First-principles data

AM05 predicts that SeO2 (selenium dioxide) (P4_12_12) has a mean electronic relative permittivity of 4.824, a long-wavelength refractive index (mean over directions) of 2.196 and a birefringence (extraordinary less ordinary index) of 0.131. When SeO2 (P42/mbc) is measured, the refractive index is 1.76 (at 589 nm) and the size of the birefringence is 0.03 (at 589 nm).
AK13 gives Na2SrBiF (P4/mmm) a mean electronic relative permittivity of 6.452 and a long-wavelength refractive index (mean over directions) of 2.540.
GGA-PBEsol gives CdMgSSe (P3m1) (remark: doubtful) a mean electronic relative permittivity of 5.522 and a long-wavelength refractive index (mean over directions) of 2.350.
GGA-PBEsol gives TaPtTl (F-43m) (remark: doubtful) a mean electronic relative permittivity of 22.61 and a long-wavelength refractive index (mean over directions) of 4.755.
GGA-PBEsol gives KAuSe2 (P4/mbm) (-3% biaxial strain in the (100) plane, other dimensions held) (remark: doubtful) a mean electronic relative permittivity of 8.416 and a long-wavelength refractive index (mean over directions) of 2.901.
r²SCAN predicts that K2AlTlTe4 (I-42m) (remark: doubtful) has a mean electronic relative permittivity of 7.128 and a long-wavelength refractive index (mean over directions) of 2.670.
r²SCAN predicts that ScTlGeBr6 (P312) (on the lattice of ScTlGeCl6) has a mean electronic relative permittivity of 4.862 and a long-wavelength refractive index (mean over directions) of 2.205.
GGA-PBEsol predicts that Au2GaBS4 (I-4) (remark: doubtful) has a mean electronic relative permittivity of 11.06 and a long-wavelength refractive index (mean over directions) of 3.326.